alpha-AlF3 in R-3c, interstitial Ta by DFT-HSE06 -> r_min(Ta–F), charge state q = +5 1.87 Å, r_min(Ta–F), charge state q = +4 2.00 Å, r_min(Ta–F), charge state q = +3 2.07 Å, r_min(Ta–F), charge state q = +2 2.02 Å, r_min(Ta–F), charge state q = +1 2.11 Å, r_min(Ta–F), charge state q = 0 1.97 Å